crystal; space group; system; functional; remark; result
CuRh4Sc3; R-3m, #166; -; HSE12; -; theoretical electronic band gap 0.00 eV
RhSc5Mg4; P4/mmm, #123; (101) face, film thickness 9.6 Å; DFT-HSE06; -; electron work function 3.42 eV
FeMnB3; Cmcm, #63; (001) face, film thickness 8.8 Å; r2SCAN+rVV10; -; electron work function 5.24 eV
cubic Laves phase Co2Ti; -; Sb incorporated on the Ti sublattice, substituted fraction x = 1/16; DFT (LDA); -; electronic density of states near the Fermi level (within about 0.4 eV) 1.407 states/eV per atom
Ca2BaAs2O8; R-3, #148; neutral Ca vacancy defect, 26-atom supercell, elemental reference states; SCAN+rVV10; doubtful: it includes the strain energy of another functional's geometry; ΔEf 11.17 eV
TiZr5HfN7; Cm, #8; -; vdW-DF3-opt1; -; electronic density of states near the Fermi level (within about 0.4 eV) 0.349 states/eV per atom
TiSc4Sb5; I4/mmm, #139; (100) face, film thickness 8.1 Å; DFT-PBEsol; -; surface formation energy 1.13 J m-2
Al6P4AsSb; Pm; neutral As vacancy, 48-atom cell; DFT-HSE06; doubtful: a hybrid seldom loses a moment, so this one has probably kept a false state from its start; "theoretical largest Eg near the Fermi energy 0.678 eV; theoretical HOMO-LUMO energy gap ΔEHL 0.000 eV; total spin magnetic moment of the cell 0.000 μB; largest on-site spin moment 0.000 μB"